Calculated properties

At the r²SCAN+rVV10 with PBEsol's Born charges and ε∞ level, the 12-formula-unit anatase TiO2 cell containing 2 B_Ti and 1 oxygen vacancy (V_O) (stress-free P1 cell, most stable atomic arrangement found, axes from the ideal anatase lattice (a ≤ b), evaluated for a single domain at 0 K with strain clamped) (remark: this method missed its lab check) shows a lowest principal static permittivity of 19.0, a middle principal static permittivity of 34.0 and a highest principal static permittivity of 36.2.

According to DFT (LDA), anatase TiO2 co-doped with 2 Y on Ti and 2 F on O sites per 8 formula units (lowest-energy configuration in the search, zero-stress geometry, symmetry P-1, a ≤ b along the parent anatase axes, single-domain crystal at constant strain, 0 K) (remark: the same calculation in r2SCAN+rVV10 missed its lab check; the anatase cell is partly reconstructed) has a lowest principal static permittivity of 26.7, a middle principal static permittivity of 40.7 and a highest principal static permittivity of 58.2.

At the DFT (LDA) level, rutile TiO2 with 1 Hf for Ti in 8 formula units (stress-free, space group C2/m, the ideal rutile cell's axes a ≤ b, single domain at 0 K and fixed strain) (remark: the same calculation in r2SCAN+rVV10 missed its lab check; undoped rutile TiO2 comes out much too soft) shows a lowest principal static permittivity of 139, a middle principal static permittivity of 169 and a highest principal static permittivity of 256.

According to DFT-PBEsol, (Mg + Ta)-doped rutile TiO2 (8-f.u. cell, Ti sites substituted with 1 Mg and 2 Ta) (energetically preferred among the configurations studied, no residual stress, space group No. 44 (Imm2), a ≤ b (ideal rutile host axes), monodomain at 0 K with strain held fixed) (remark: the same calculation in r2SCAN+rVV10 missed its lab check; a very soft mode makes the permittivity uncertain along one axis; functionals disagree on how polar it is; the cell is polar, so this may be a frozen ferroelectric's response; undoped rutile TiO2 comes out much too soft) has a lowest principal static permittivity of 74.4, a middle principal static permittivity of 148 and a highest principal static permittivity of 225.

At the DFT-PBEsol level, perovskite CaTiO3 with 2 Ta for Ti and 1 Ca vacancy in 8 formula units (lowest arrangement found, stress-free, space group P1, pseudocubic axes a ≤ b ≤ c, single domain at 0 K and fixed strain) (remark: the same calculation in r2SCAN+rVV10 missed its lab check; the cell is polar, so this may be a frozen ferroelectric's response; r2SCAN+rVV10 overestimates undoped CaTiO3's permittivity) shows a lowest principal static permittivity of 54.0, a middle principal static permittivity of 122 and a highest principal static permittivity of 134.

According to r²SCAN+rVV10 with PBEsol's Born charges and ε∞, rutile TiO2 with 1 Be for Ti and 1 interstitial Be in 16 formula units (lowest arrangement found, stress-free, space group C2/m, the ideal rutile cell's axes a ≤ b, single domain at 0 K and fixed strain) (remark: this method missed its lab check; the rutile cell is partly reconstructed; the rutile cell can't hold a distortion that may lower it; undoped rutile TiO2 comes out much too soft) has a lowest principal static permittivity of 77.2, a middle principal static permittivity of 146 and a highest principal static permittivity of 213.

At the DFT (LDA) level, the anatase polymorph of TiO2 with 2 O-site vacancies and substitution of 4 Ti by In per 8 formula units (lowest-energy configuration in the search, zero-stress geometry, symmetry C2/m, a ≤ b along the parent anatase axes, single-domain crystal at constant strain, 0 K) (remark: the same calculation in r2SCAN+rVV10 missed its lab check; the anatase cell is partly reconstructed) shows a lowest principal static permittivity of 11.0, a middle principal static permittivity of 11.6 and a highest principal static permittivity of 17.9.

According to DFT (LDA), rutile TiO2 with 1 Ti replaced by Sr and 2 O by F in a supercell of 16 formula units (energetically most favorable arrangement found, no external stress, P1 space group, axes of the rutile parent cell with a ≤ b, single-domain fixed-cell response at 0 K) (remark: the same calculation in r2SCAN+rVV10 missed its lab check; the rutile cell can't hold a distortion that may lower it; the cell is polar, so this may be a frozen ferroelectric's response; undoped rutile TiO2 comes out much too soft) has a lowest principal static permittivity of 86.9, a middle principal static permittivity of 271 and a highest principal static permittivity of 321.

At the DFT-PBEsol level, a periodic (111) heterostructure of alternating SrTiO3 and CaTiO3 perovskite layers (1 and 3 cation planes in turn, stress-free, space group P21, pseudocubic axes a ≤ b ≤ c, single domain at 0 K and fixed strain) (remark: the same calculation in r2SCAN+rVV10 missed its lab check; functionals disagree on how polar it is; the cell is polar, so this may be a frozen ferroelectric's response; omits the quantum motion that keeps real SrTiO3 non-polar) shows a lowest principal static permittivity of 211, a middle principal static permittivity of 344 and a highest principal static permittivity of 660.

At the r²SCAN+rVV10 with PBEsol's Born charges and ε∞ level, a superlattice of alternating rutile TiO2 and SiO2 layers in the (100) orientation (single-domain P2/m phase at 0 K, repeating sequence of 3 and 3 cation layers, strain clamped at the stress-free state, undistorted rutile axes) (remark: this method missed its lab check; undoped rutile TiO2 comes out much too soft) shows a lowest principal static permittivity of 21.9, a middle principal static permittivity of 31.3 and a highest principal static permittivity of 75.5.

According to DFT (LDA), r-TiO2 (rutile phase) ((101) film strained 50% of the way to the lattice of RuO2, space group P21/c, the ideal rutile cell's axes, single domain at 0 K and fixed strain) (remark: the same calculation in r2SCAN+rVV10 missed its lab check; functionals disagree over twofold along one direction; undoped rutile TiO2 comes out much too soft) has a lowest principal static permittivity of 153, a middle principal static permittivity of 184 and a highest principal static permittivity of 277.

According to r²SCAN+rVV10 with PBEsol's Born charges and ε∞, anatase TiO2 co-doped with 1 B substituting for Ti and 1 interstitial H per 8 formula units (stress-free P1 cell, most stable atomic arrangement found, axes from the ideal anatase lattice (a ≤ b), evaluated for a single domain at 0 K with strain clamped) (remark: this method missed its lab check; the cell is polar, so this may be a frozen ferroelectric's response) has a lowest principal static permittivity of 19.6, a middle principal static permittivity of 46.0 and a highest principal static permittivity of 53.0.